First-principles data

- MoPt7 [P-6m2, #187]: GGA-PBEsol V/N 15.1 A^3/atom
- Sc2OsPd [P4/mmm], on the lattice of Sc2OsNi: HSEsol electronic DOS in a window of about ±0.2 eV centered on the Fermi energy 0.223 states/eV per atom, Voigt–Reuss–Hill shear modulus 89.13 GPa, Young's modulus (Voigt–Reuss–Hill average) 232.6 GPa, C11 334.8 GPa, C12 139.7 GPa, C13 128.8 GPa
- LiFeI4 [P2/m, #10], FM spin arrangement: rev-vdW-DF2 V/N 30.8 A^3/atom
- D024 TiPt3 [P63/mmc, #194], +2% biaxial strain parallel to (0001), zero out-of-plane strain: r2SCAN-L (remark: doubtful: the average over energy may be far from the value at the Fermi level itself, and can even change the other way) electronic DOS in a window of about ±0.4 eV centered on the Fermi energy 0.608 states/eV per atom
- LaCoRhPt3 [Imma, #74]: SevenNet-l3i5 (machine-learned potential) (remark: not the ground state) V/N 18.1 A^3/atom
- ZrS3 [Cmcm, #63], +1% strain applied along the [001] axis: GFN1-xTB (tight binding) (remark: doubtful: it relaxed to a cell whose proportions differ from the given one's by over 8%) computed smallest valence-to-conduction band gap at the same k-point 1.062 eV [expt.: unstrained ZrS3 (ZrSe3 type, P21/m): smallest direct gap 2.57 eV (single crystal, E perpendicular to b, optical absorption)]
- MnFeCo4Ga2 [R3m, #160], R3m ordered phase, 75% dissimilar pairs: GGA-PBEsol computed VBM–CBM gap 0.00 eV
- Co3Ag4Cu [P2/m, #10], under biaxial strain of +1% in the (001) plane: PET-OMat-S (machine-learned potential) V/N 14.8 A^3/atom
- HfTiAsB [P63mc], on the lattice of HfTiAsP: r²SCAN avg. NN distance r_NN 2.514 Å, average B-site bond length (6 nearest neighbors) 2.460 Å
- SnCN2 [R-3m, #166], at the lattice parameters of ZnCN2: GGA-PBEsol electronic DOS in a window of about ±0.2 eV centered on the Fermi energy 0.154 states/eV per atom, mean carrier speed at the Fermi energy 6.972 10⁵ m/s
- U2N3I3 [Pm, #6]: r2SCAN+rVV10 V/N 22.9 A^3/atom
- Hf3Ti2In3 [Immm, #71]: GGA-PBEsol V/N 19.9 A^3/atom